CsH2SbO4 (P21) was studied in PBE, where its static dielectric constant equals 7.2.
Within r2SCAN, ScAg (#129) (remark: without LO-TO splitting) is found to have a highest zone-center phonon of 209 cm-1.
BiAsSe4 (#8) was studied in PBE, where its mean distance from the As site to its 6 nearest neighbours equals 2.862 Å.
Within MACE-MPA-0 (machine-learned potential), ordered Sn0.5GeSi1.5N4 (#6) (remark: without LO-TO splitting) is found to have a highest zone-center phonon of 946 cm-1.